Computed values

N on O's site in amorphous InGaZnO4 of low density (5.24 g/cm³), at an O site originally bonded to Ga at 1.91 Å, Zn at 1.95 Å, In at 2.17 Å; HISS (remark: a learned potential made the glass; not checked against measurements, and a related check on crystals missed; one site in one model); trap depth E_c − E_t (1+/1-) 1.86 eV; trap level E_t − E_v (1+/1-) 1.69 eV